SevenNet-l3i5 (machine-learned potential) predicts that a neutral vacancy on the germanium sublattice in SnGe2SiO8 (space group Cmmm, no. 65) (24-atom cell, μi = μi(pure element)) has an E_form of 10.27 eV.